With MS-B86bl, we obtain for Sc_Zr in CaY2ZrP4 (calcium yttrium zirconium phosphide) [P2/m, #10] (1 in every 4 substituted) (remark: doubtful: it includes the strain energy of another functional's geometry) an energy of substitution of 0.16 eV.
With DFT (PBEsol), we obtain for Cu_Pt (next to 6 S) in a sheet of Pt3SeS5 (1 in every 9 substituted) an energy of substitution of 2.09 eV.
Calculations on Sn_P in PH4I [P4/nmm, #129] (1 in every 8 substituted) with rVV10 yield an energy of substitution of 3.08 eV.
Calculations on Sn_Bi (site 2 of 3) in AgBi3O4Br2 [Amm2, #38] (1 in every 9 substituted) with r2SCAN meta-GGA yield an energy of substitution of 0.49 eV.
Calculations on Mn_Co in Ti-Nb-Ru-Co compound Ti3NbRu3Co [Amm2, #38] (1 in every 4 substituted) with r2SCAN meta-GGA (remark: doubtful) yield an energy of substitution of 0.21 eV.
With r2SCAN meta-GGA, we obtain for Ni substituting for P (site 3 of 4) in β-ZnP2 [P21/c] (1 in 16) an energy of substitution of 2.31 eV.
Calculations on Cl_O in SrLu2O4 (strontium lutetium oxide) [I4_1/amd, #141] (1 in every 16 substituted) with MACE-MPA-0 (machine-learned potential) yield an energy of substitution of 2.50 eV.
With DFT (PBEsol), we obtain for W_Ta in D022 TaAl3 [I4/mmm, #139] (1 in every 9 substituted) an energy of substitution of 0.80 eV.
Calculations on I_Se (site 1 of 3) in MgZr4Se8 (magnesium zirconium selenide) [C2/m, #12] (1 in every 16 substituted) with DFT (PBEsol) yield an energy of substitution of 0.54 eV.
Calculations on Mn_Nb (site 1 of 3) in Nb-Mo compound Nb5Mo [P4/mmm, #123] (1 in every 20 substituted) with vdW-DF-cx (remark: doubtful: it includes the strain energy of another functional's geometry) yield an energy of substitution of -0.01 eV.
Calculations on P_Te in Zr6AlTe2 (zirconium aluminum telluride) [P31m, #157] (1 in every 6 substituted) with r2SCAN meta-GGA yield an energy of substitution of -1.10 eV.
With r2SCAN meta-GGA, we obtain for B_C (next to 6 Nb) in Nb3WAl2C2 (niobium tungsten aluminum carbide) [P3m1, #156] (1 in every 8 substituted) an energy of substitution of 0.39 eV.
With PET-MAD-S 1.6 (machine-learned potential), we obtain for In_Sn (site 2 of 8) in Sn8Si7C [Cm, #8] (1 in every 24 substituted) an energy of substitution of 0.30 eV.
Calculations on S_Se (next to 4 Zn) in CdZn2Se2Te [Cm, #8] (1 in every 12 substituted) with DFT (PBEsol) yield an energy of substitution of -0.16 eV.
With PET-OMat-S (machine-learned potential), we obtain for La_Ba (9-fold site) in BaGe2 (barium germanide) [Pnma, #62] (1 in every 16 substituted) an energy of substitution of -0.08 eV.
With SevenNet-0 (machine-learned potential), we obtain for O_F in RbF2 (rubidium fluoride) [I4/mmm, #139] (1 in every 16 substituted) an energy of substitution of 1.73 eV.
With HSE06 hybrid DFT, we obtain for Na substituting for Rb (8-fold site) in Rb3MgH5 [I4/mcm] (1 in 12) an energy of substitution of 0.30 eV.
Calculations on Sb_Ge in Ta2V2GeSi [P4mm, #99] (1 in every 4 substituted) with DFT (PBEsol) yield an energy of substitution of 1.73 eV.
With AM05, we obtain for Na_Ca in CaCrMnP2 (calcium chromium manganese phosphide) [I-4m2, #119] (1 in every 5 substituted) (remark: doubtful: it includes the strain energy of another functional's geometry) an energy of substitution of 1.83 eV.
With r2SCAN meta-GGA, we obtain for Rh_Hf in monoclinic HfO2 [P2_1/c, #14] (1 in every 8 substituted) (remark: doubtful: two programs disagree under PBEsol) an energy of substitution of 10.06 eV.
Calculations on La_Sc in ScNbC2 (scandium niobium carbide) [P6_3/mmc, #194] (1 in every 8 substituted) with optPBE-vdW yield an energy of substitution of 3.52 eV.
With DFT (PBEsol), we obtain for Co_Cu in Sc-Cu-Sn compound ScCu4Sn [F-43m, #216] (1 in every 16 substituted) an energy of substitution of -0.54 eV.
With HSE06 hybrid DFT, we obtain for Te substituting for Bi in CaCuBi [P63mc] (1 in 8) (remark: doubtful: it includes the strain energy of another functional's geometry) an energy of substitution of -0.24 eV.
With r2SCAN meta-GGA, we obtain for Li_Zn in Pt-Pd-Zn compound Pt2PdZn4 [I4/mmm, #139] (1 in every 16 substituted) an energy of substitution of -0.27 eV.